First-principles data

r2SCAN ΔSCF on r2SCAN+rVV10 geometries predicts that a surface Hf atom (bonded to 4 O and 2 F, and to Cl of the adsorbate; 1.0 Å below the adsorbate-free surface's top heavy atom) beside intact adsorbed SiMe3Cl on surface-fluorinated monoclinic HfO₂(001) bearing 7.6 bridging fluorine atoms per square nanometer (coverage 0.95 per nm²) (remark: its lab check passed, but had no case like this; one of several forms of this termination; the surface is metastable, as it has a lower form; at best metastable, as a reacted form is lower; less sure for a transition metal in a compound) has a Hf 4f7/2 relative binding energy (substrate line set to zero) of 0.12 eV, an initial-state term of ΔEB(Hf 4f7/2) relative to the substrate line of -0.10 eV and a final-state term of ΔEB(Hf 4f7/2) relative to the substrate peak of 0.22 eV.